Computed values

r2SCANh run on LuWO4 (space group P2/c) finished: net spin moment = 0.00 μB per atom
r2SCAN run on Bi16CrSn15O56 (space group P-1) (remark: the magnetic order is undecided) finished: net spin moment = 0.02 μB per atom
r2SCAN+rVV10 run on NbTeSe (space group P2_1/m) (remark: the magnetic order is undecided) finished: net spin moment = 0.00 μB per atom
r2SCAN run on NiPd2Te2 (space group Ibam) finished: net spin moment = 0.00 μB per atom
r2SCAN run on Rh6In5Ga (space group Cmmm) finished: net spin moment = 0.00 μB per atom
r2SCAN run on Ni14ZnSi (space group I4/mmm) finished: net spin moment = 0.50 μB per atom
r2SCAN run on ZnMo2O7 (space group P21) finished: net spin moment = 0.00 μB per atom
r2SCAN run on Ti5MnCo6 (space group Cmmm) finished: net spin moment = 0.72 μB per atom